periclase (magnesium monoxide), N–Ti defect pair (N_O–Ti_Mg), spin-1/2 center with charge +2 and roughly C_2v symmetry / r2SCAN on HSE06 geometries / total magnesium spin population: 0.04 electrons / total nitrogen spin population: 0.71 electrons / total oxygen spin population: 0.27 electrons / total titanium spin population: -0.02 electrons
β-trisilicon tetranitride (P6_3/m), Mg–P defect pair (Mg_Si–P_Si), net charge +1, spin quantum number 1, approx. C1 local symmetry / r2SCAN on HSE06 geometries / total magnesium spin population: 0.00 electrons / total nitrogen spin population: 2.03 electrons / total phosphorus spin population: 0.00 electrons / total silicon spin population: -0.03 electrons